| compound | space group | system | theory | result |
|---|---|---|---|---|
| ordered Hf0.5Ti0.5Se2 | P21/m, #11 | (010) facet, d_slab = 7.7 Å | RPBE | conduction band minimum below the vacuum level 5.02 eV |
| MoSeTe | P21/m, #11 | nanosheet, 1L | PBE | D(E) averaged from about 0.2 eV below to about 0.2 eV above EF 0.329 states/eV per atom |